{"formula": "MgCoZn11", "sg": "P-1", "case": "neutral Zn vacancy (next to 1 Co, 1 Mg and 12 Zn), 26-atom cell, from the pure elements", "xc": "r2SCAN", "remark": "doubtful: a label or description may not fit the structure that was computed", "formation energy [eV]": 0.57}
{"formula": "Zr7C3N4", "sg": "Cm", "case": "neutral V_Zr (site 1 of 7), pure-element reservoirs, 42-atom supercell", "xc": "r2SCAN+D3(BJ)", "remark": "doubtful: it includes the strain energy of another functional's geometry", "formation energy [eV]": 6.33}
{"formula": "Hf2NiSi3", "sg": "Fmmm", "case": "neutral Si_Ni, pure-element reservoirs, 36-atom supercell", "xc": "r2SCAN-L", "remark": "doubtful: it includes the strain energy of another functional's geometry", "formation energy [eV]": 3.40}
{"formula": "RuRhTe4", "sg": "P21/c", "case": "neutral Te vacancy (next to 2 Rh, 1 Ru and 1 Te), 24-atom cell, from the pure elements", "xc": "PBEsol", "formation energy [eV]": 2.33}